[optB88-vdW//rev-vdW-DF2] reaction Ni(acac)2* → Ni(acac)* + acac* on Al/Ni-terminated NiAl(110) precovered with 12.2 Al per nm², 1.64 nm² cell, acac: acetylacetonate (remark: the same calculation in rev-vdW-DF2 missed its lab check on clean surfaces' barriers; the barrier may be far too high, as the path may not begin at the reactant's lowest pose; the saddle has no imaginary mode on a rigid slab; the saddle is mainly another motion than the bond's breaking): transition-state energy relative to the gas-phase reactant = -3.08 eV
[RPBE//rev-vdW-DF2] HCN* dissociation to CH* + N* on N/Ru(0001) with an initial coverage of 5.9 N atoms/nm², 1.02 nm² cell (remark: the barrier may be too high, as the path starts above the reactants' lowest state; any barrier to entering the layer is left out): transition-state energy relative to the gas-phase reactant = 0.81 eV
[RPBE//rev-vdW-DF2] SiH3F(a) → SiH3(a) + F(a) on NiSi(111)-Ni/Si: transition-state energy relative to the gas-phase reactant = 0.95 eV
[rev-vdW-DF2] surface reaction H2O_ad → OH_ad + H_ad on Si-terminated MoSi2(112) (tetragonal phase) in the presence of 7.3 coadsorbed O per nm², 1.24 nm² cell (remark: this method missed its lab check on clean surfaces' barriers; the layer has a lower arrangement that the search missed; the barrier may be too high, as the path starts above the reactants' lowest state; the surface itself rearranges; counts from the reactant's rearranged layer; the top may be too high, as its layer is in a higher form than the reactant's; may include a further rebuilding of the surface; any barrier to entering the layer is left out): transition-state energy relative to the gas-phase reactant = 0.14 eV
[RPBE//rev-vdW-DF2] SiCl3N(CH3)2* dissociation to N(CH3)2* + SiCl3* on Si-terminated WSi2(112) (tetragonal phase) (remark: only an estimate, as no saddle converged): transition-state energy relative to the gas-phase reactant = 1.64 eV
[RPBE//rev-vdW-DF2] surface reaction SiCl3N(C(CH3)(NCH3))(CH3)(ads) → SiCl2N(C(CH3)(NCH3))(CH3)(ads) + Cl(ads) on δ-Ni2Si(100) (Ni termination, b < a < c setting) (remark: DFT didn't follow the whole path): transition-state energy relative to the gas-phase reactant = 0.92 eV
[optB88-vdW//rev-vdW-DF2] the reaction SiH3N(C(CH3)(NCH3))(CH3)* → Me-amd* + SiH3* on Ir(111), Me-amd: N,N'-dimethylacetamidinate (remark: the same calculation in rev-vdW-DF2 missed its lab check; it probably has a faster way to split; only an estimate, as no saddle converged; a reactant or product has no intact minimum): transition-state energy relative to the gas-phase reactant = -0.58 eV
[RPBE//rev-vdW-DF2] loss of one Br atom from adsorbed SiBr4 to the surface, forming SiBr3* and Br*, on Si-terminated TiSi2 (C54) (111): transition-state energy relative to the gas-phase reactant = 0.88 eV
[rev-vdW-DF2] bond scission in AlH(CH3)2* to give AlH(CH3)* and CH3* on Al-terminated θ-CuAl2(001) with a pre-existing acac adlayer of 2.2 ligands per nm², 1.83 nm² cell, acac: acetylacetonate (remark: this method missed its lab check on clean surfaces' barriers; the layer has a lower arrangement that the search missed; the surface itself rearranges; counts from the reactant's rearranged layer): transition-state energy relative to the gas-phase reactant = -1.39 eV
[RPBE//rev-vdW-DF2] the reaction Mo(PhEt)2* → Mo(cyclo[C(CHCH3)CHCHCHCHCH])(PhEt)* + H* on Mo(110) precovered with 4.6 O per nm², 1.75 nm² cell, PhEt: ethylbenzene (remark: any barrier to entering the layer is left out): transition-state energy relative to the gas-phase reactant = 1.03 eV
[RPBE//rev-vdW-DF2] reaction SiCl3F(a) → SiCl3(a) + F(a) on PtSi(011), Si termination, b < a < c axis convention: transition-state energy relative to the gas-phase reactant = 1.34 eV
[RPBE//rev-vdW-DF2] the reaction Al(CH3CH(CH2)CH3)3* → Al(CH3CH(CH2)CH3)2* + CH3CH(CH2)CH3* on Al-terminated RuAl(100): transition-state energy relative to the gas-phase reactant = 0.55 eV
[RPBE//rev-vdW-DF2] reaction Zn(C2H5)(acac)* → Zn(acac)* + C2H5* on Rh(111), acac: acetylacetonate: transition-state energy relative to the gas-phase reactant = 0.18 eV
[rev-vdW-DF2] dissociation of SiI3N(C(CH3)(NCH(CH3)2))(CH(CH3)2)* into SiI2N(C(CH3)(NCH(CH3)2))(CH(CH3)2)* and I* on Co/Si-terminated CoSi(100) (remark: this method missed its lab check; only an estimate, as no saddle converged): transition-state energy relative to the gas-phase reactant = -2.39 eV
[RPBE//rev-vdW-DF2] the reaction SiH3Cl* → SiH2Cl* + H* on Si-terminated IrSi(011) (axes b < a < c): transition-state energy relative to the gas-phase reactant = 0.28 eV
[r²SCAN+rVV10//rev-vdW-DF2] the reaction Al(Me-amd)I2* → Al(Me-amd)I* + I* on Al/Sc-terminated Al3Sc(111), Me-amd: N,N'-dimethylacetamidinate (remark: the same calculation in rev-vdW-DF2 missed its lab check): transition-state energy relative to the gas-phase reactant = -1.94 eV
[r²SCAN+rVV10//rev-vdW-DF2] reaction Si2H6* → SiH3SiH2* + H* on Si-terminated ZrSi2(021) (axes c < a < b) (remark: the same calculation in rev-vdW-DF2 missed its lab check): transition-state energy relative to the gas-phase reactant = -0.44 eV
[RPBE//rev-vdW-DF2] *C2H6 → *C2H5 + *H on NbSi2(10-12) (Si-terminated): transition-state energy relative to the gas-phase reactant = 1.52 eV
[rev-vdW-DF2] the reaction SiBrCl3* → SiCl3* + Br* on Si-terminated Mo3Si(110) (remark: this method missed its lab check; DFT didn't follow the whole path): transition-state energy relative to the gas-phase reactant = -0.34 eV
[r²SCAN+rVV10//rev-vdW-DF2] reaction AlH2(Me-amd)* → AlH(Me-amd)* + H* on Al/Ir-terminated IrAl(110), Me-amd: N,N'-dimethylacetamidinate (remark: the same calculation in rev-vdW-DF2 missed its lab check): transition-state energy relative to the gas-phase reactant = -4.35 eV
[RPBE//rev-vdW-DF2] surface reaction SiCl2I2(a) → SiCl2I(a) + I(a) on the Si termination of TiSi(210) (unit cell axes b < c < a) (remark: the barrier may be too low, as DFT didn't follow the whole path; it probably has a faster way to split; the top lies below the separated reactants or products): transition-state energy relative to the gas-phase reactant = -0.53 eV